Simulation summary

At the ωB97M-V/SMD//B3LYP-D4 with no outer waters level, aqueous [In(C2H6O7P2)(OH)(H2O)3] (octahedral, singlet, ligand bound by 2 phosphoryl O, protonated at alcohol O and phosphoryl O ×2; ligand, in any protonation state: 1-hydroxyethane-1,1-diphosphonate) shows a Wiberg bond order from In to the ligand's phosphoryl O of 0.36, a Wiberg index for the indium–hydroxide bond of 0.49, a smallest In–O(water) Wiberg bond index (WBI) of 0.29 and a largest In–water Wiberg bond order of 0.30.